DFT results

r2SCAN meta-GGA run on MgGa2SiN4 (space group Pmn21), temperature: 300 finished: lattice thermal conductivity in r2SCAN at 300 K in the best direction = 80.55 W/(m K), mean lattice thermal conductivity with one isotope of each element at 300 K by the Boltzmann equation in r2SCAN = 80.08 W/(m K), share of the heat-carrying phonons' scattering that is by four-phonon collisions at 300 K by the Boltzmann equation in r2SCAN = 2.0 %, free path beyond which half of the heat is carried at 300 K by the Boltzmann equation in r2SCAN = 450.1 nm, lattice thermal conductivity along a at 300 K by the Boltzmann equation in r2SCAN = 80.55 W/(m K), lattice thermal conductivity along b at 300 K by the Boltzmann equation in r2SCAN = 71.42 W/(m K)
r2SCAN meta-GGA run on orthorhombic CaSc2O4 (space group Pnma, orthorhombic) finished: lattice thermal conductivity in r2SCAN at 300 K in the best direction = 11.41 W/(m K)
r2SCAN meta-GGA run on trigonal ordered Ga0.5Al0.5N (space group P3m1, trigonal) finished: lattice thermal conductivity in r2SCAN at 300 K in the best direction = 213.18 W/(m K)
r2SCAN meta-GGA run on rhombohedral LaGaO3 finished: lattice thermal conductivity in r2SCAN at 300 K in the best direction = 4.02 W/(m K)
r2SCAN meta-GGA run on calcite-type GaBO3 finished: lattice thermal conductivity in r2SCAN at 300 K in the best direction = 17.51 W/(m K)
r2SCAN meta-GGA run on rhombohedral MgHfO3 (space group R-3, rhombohedral), temperature: 300 finished: lattice thermal conductivity in r2SCAN at 300 K in the best direction = 9.51 W/(m K), mean lattice thermal conductivity with one isotope of each element at 300 K by the Boltzmann equation in r2SCAN = 9.46 W/(m K), share of the heat-carrying phonons' scattering that is by four-phonon collisions at 300 K by the Boltzmann equation in r2SCAN = 4.2 %, free path beyond which half of the heat is carried at 300 K by the Boltzmann equation in r2SCAN = 88.3 nm, lattice thermal conductivity along a at 300 K by the Boltzmann equation in r2SCAN = 9.33 W/(m K), lattice thermal conductivity along b at 300 K by the Boltzmann equation in r2SCAN = 9.33 W/(m K)
r2SCAN meta-GGA run on triclinic CaSi2O5 finished: lattice thermal conductivity in r2SCAN at 300 K in the best direction = 8.80 W/(m K)
r2SCAN meta-GGA run on rhombohedral Sr2Zr7O16 (space group R-3, rhombohedral) finished: lattice thermal conductivity in r2SCAN at 300 K in the best direction = 6.72 W/(m K)
r2SCAN meta-GGA run on hexagonal BaGeSi3O9 (space group P-6c2, hexagonal) finished: lattice thermal conductivity in r2SCAN at 300 K in the best direction = 6.72 W/(m K)
r2SCAN meta-GGA run on orthorhombic MgAl2GeN4 (space group Pmn21, orthorhombic), temperature: 300 finished: lattice thermal conductivity in r2SCAN at 300 K in the best direction = 93.44 W/(m K), mean lattice thermal conductivity with one isotope of each element at 300 K by the Boltzmann equation in r2SCAN = 98.13 W/(m K), share of the heat-carrying phonons' scattering that is by four-phonon collisions at 300 K by the Boltzmann equation in r2SCAN = 1.6 %, free path beyond which half of the heat is carried at 300 K by the Boltzmann equation in r2SCAN = 357.7 nm, lattice thermal conductivity along a at 300 K by the Boltzmann equation in r2SCAN = 93.44 W/(m K), lattice thermal conductivity along b at 300 K by the Boltzmann equation in r2SCAN = 83.68 W/(m K)
r2SCAN meta-GGA run on tetragonal Al2MoO6 (space group P42/mnm, tetragonal) finished: lattice thermal conductivity in r2SCAN at 300 K in the best direction = 12.04 W/(m K)